Formula	Symmetry	System	Functional	Remark	Result
PtAl	P213	free-standing 0.55 nm diameter [100] nanowire, 8 atoms per repeat, as Al4Pt4	DFT-r2SCAN	partly reconstructed from the ideal cut	DOS at EF 0.459 states/(eV atom)
Pca2_1 HfO2 (001) slab in vacuum (6 cation layers)	-	c as the polar axis, (1×2) cell, adsorbates: 2 OH⁻ (positive face) and 2 H⁺ (negative face), defects per 52 Å² cell: 2 Nd_Hf and 1 V_O, dopant site: outermost cation layer at the positive polar face	r2SCAN on r2SCAN+rVV10 geometries	not checked against measurements	solution energy (taking up hexagonal Nd2O3 and giving off monoclinic HfO2) -0.674 eV per Nd